RPBE gives Sn diffusion along the Σ5 (210)[001] symmetric tilt grain boundary in fcc Ir (remark: the same calculation in r2SCAN missed its lab check) an energy of the substitutional Sn above the most stable state of Sn there of 0.00 eV, an energy of the pair of substitutional Sn and a vacancy on Ir sites above the most stable state of Sn there of 0.18 eV and an energy of the Sn interstitial or interstitialcy above the most stable state of Sn there of 1.66 eV.